Simulation summary

| compound | case | method | remark | result |
|---|---|---|---|---|
| extra H atom at an interstitial site near the amorphous HfO2/amorphous InGa3Zn2O8 interface | amorphous InGa3Zn2O8 layer, 4.9 Å away from interface 1, bonded to 1 oxygen when the charge is +1, and to 1 gallium and 1 zinc when it is -1 | HSE06 | one site in one model; one charge is only metastable; the glass itself may hold the carrier; its depth differs with its charge; this method missed its lab check | transition level above valence band of amorphous InGa3Zn2O8 (+1/-1) 3.78 eV; transition level below conduction band of amorphous InGa3Zn2O8 (+1/-1) -0.92 eV; transition level above valence band of amorphous HfO2 (+1/-1) 3.37 eV; transition level below conduction band of amorphous HfO2 (+1/-1) 2.18 eV |
| interstitial O near the interface of amorphous Al2O3 on amorphous InGa3Zn2O8 | 6.4 Å into the amorphous InGa3Zn2O8 from interface 2, bonded to 1 O at charge +2, bonded to 1 Ga + 2 In + 1 Zn at charge -2 | HSE06 | one site in one model; the glass itself may hold the carrier; this method missed its lab check | transition level above valence band of amorphous InGa3Zn2O8 (+2/+1) 0.94 eV; transition level below conduction band of amorphous InGa3Zn2O8 (+2/+1) 1.92 eV; transition level above valence band of amorphous Al2O3 (+2/+1) 0.53 eV; transition level below conduction band of amorphous Al2O3 (+2/+1) 4.91 eV |